formula, symmetry, case, method, result
Cd6SeTe5, "P3m1, #156", -, PBEsol, formation energy -0.4 eV/atom
La2PtPdP2, "P-6m2, #187", +2% (0001) biaxial strain, SOGGA, "density of states within about 0.2 eV of the Fermi level 0.318 states/eV per atom; energy relative to the unstrained cell 12.46 meV/atom; mean in-plane stress, positive in tension 4.839 GPa"
CoPt3, "I4/mmm, #139", -, PBEsol, density of states within about 0.2 eV of the Fermi level 1.269 states/eV per atom; mean Fermi velocity 3.217 10⁵ m/s; spin polarisation near the Fermi level -19.73 %; shear modulus (Hill average) 103.2 GPa; Young's modulus (Hill average) 274.2 GPa; elastic constant C11 359.9 GPa
rhombohedral Ni3C, -, +1% (10-10) biaxial strain, SG4, "density of states within about 0.2 eV of the Fermi level 0.659 states/eV per atom; energy relative to the unstrained cell 1.573 meV/atom; mean in-plane stress, positive in tension 2.687 GPa"